Calculated properties

LaSc3As4 (#65) by DFT (PBEsol) => volume per atom 22.1 A^3/atom
Ti2Ge3 (#12) by PET-OMat-S (machine-learned potential) (remark: without LO-TO splitting) => highest optical phonon frequency at Γ 294 cm-1
cinnabar (HgS) (P3221), +1.5% shear strain between [1-100] and [11-20] by rev-vdW-DF2 => electron effective mass 0.76 m₀; vs measured: unstrained HgS (β, F-43m): electron mass 0.028 m_e
NaAlSe2 (#164) by DFT (PBEsol) => electron effective mass 0.39 m₀
CS2 (Pnma), at 1.5 GPa by rVV10 => volume per atom 22.2 A^3/atom
AlSbSe (#8), on the lattice of InSbSe by SCAN0 => calculated energy band gap 2.48 eV
Mg6GeO8 (Fm-3m), +1.6% biaxial strain in the (001) plane, other dimensions held by DD-r2SCANH => calculated energy band gap 7.74 eV
graphite (C) (P63/mmc) by GFN1-xTB (tight binding) => calculated energy band gap 0.00 eV; vs measured: band gap 0.0 eV (graphite, 0 K)